DFT results

IrNi7Si4 (P-3m1) by GGA-PBE -> cell volume per atom 11.4 Å3/atom